When LaFeO2S [P4/mmm] is calculated with RPBE, the magnetic moment is 0.7 μB/atom.
When orthorhombic Li4MoCrO8 [Amm2] (-2.4% uniaxial strain along [010]) is calculated with PBEsol, the volume per atom is 11 Å³ per atom.
We ran mBJ on rhombohedral Li2HfWO6 [R3] (on the lattice of Li2TiWO6) (remark: doubtful) and found that its directionally averaged hole effective mass (harmonic mean) is 2.683 m0.
We ran PBEsol on hexagonal Al3P3As8 [P-6] and found that its density is 3.690 g cm⁻³, its average nearest-neighbor distance is 2.361 angstrom, its a is 10.53 angstrom, its lattice parameter c is 3.622 angstrom and its average nearest-neighbor distance at the 5-coordinate P site is 2.636 angstrom.